DFT results

When Mn6CrV5 (Immm, #71) is calculated with DFT-PBEsol, the cell volume per atom is 11 Å³/atom.
When SrCoNiP2 (F222) (F222 order) is calculated with DFT-PBEsol, the cell volume per atom is 16 Å³/atom.
We ran PBEsol+DMFT on V2TaS4Se2 (P3m1, #156) and found that its largest paramagnetic-state d-shell local moment at long times is 0.559 μB, its largest instantaneous d-shell moment m_inst is 1.833 μB and its mass enhancement factor is 1.429.
When In2B6N5P3 (P3m1, #156) is calculated with DFT-PBEsol, the formation energy per atom is -0.1 eV atom⁻¹.